Computed values

iridium(IV) selenide (IrSe$_2$) (space group Pa-3, no. 205)
functional: HSE06
electronic DOS in a window of about ±0.4 eV centered on the Fermi energy: 0.657 states/eV per atom
shear modulus (VRH average): 68.65 GPa
Young's modulus E in the Hill approximation: 179.6 GPa
C11: 269.7 GPa
C12: 98.59 GPa
C44: 59.22 GPa

Ta$_2$Sn$_2$S$_7$Se (space group P3m1, no. 156), at 1 GPa
functional: HSE12s
electronic DOS in a window of about ±0.4 eV centered on the Fermi energy: 0.255 states/eV per atom